compound, symmetry, system, lab value, functional, result
MnBr2 (manganese(II) bromide), P4/nbm, -, "MnBr2 (trigonal, P-3m1): ordered moment = 5 μB (for Mn, 1.35 K)", DFT (r2SCAN), hole effective mass (harmonic mean over directions) 1.622 mₑ; maximum local spin moment 4.556 μ_B
HfSi3O8, P2/m, -, -, HSE06@PBE, calculated Eg^dir 3.742 eV
MgPd4Ag4, I4/mmm, +1.5% biaxial strain in the (110) plane, -, MACE-MPA-0 (machine-learned potential), cell volume per atom 16.8 Å3/atom
C6H2B2Cl2O4, P-1, under an applied pressure of 2 GPa, -, r2SCAN+D3(BJ), electron effective mass m* 1.54 mₑ
RaAg2SiS4, I222, -, -, hybrid DFT (HSE06), calculated bandgap 2.06 eV
V6O, P-31m, lattice fixed to that of Fe6O, -, TM, average DOS within approximately ±0.2 eV of the Fermi level 1.273 states/eV per atom
MgCd3O, Pm-3m, -, -, HSEsol+SOC, νH 0.447
CoCuO4, Cmmm, -, -, DFT (r2SCAN), magnetic moment 0.56 μB/atom
SnInCuTe4, I-4, -, -, MACE-MPA-0 (machine-learned potential), K0 26 GPa
Zn4SiGeO8, C2/m, -, -, hybrid DFT (HSE06), calculated bandgap 3.55 eV
stannite Cu2CdSiTe4, I-42m, -, -, PET-MAD-S 1.6 (machine-learned potential), elastic constant C44 30.42 GPa; νH 0.316; isotropic aggregate VP 3.766 km/s; transverse elastic wave velocity in the polycrystal 1.953 km/s; Debye temperature from elastic constants 214.2 K
Mo2WS6, -, "two-dimensional crystal, biaxially strained in plane by +3%", -, hybrid DFT (HSE06), calculated bandgap 1.44 eV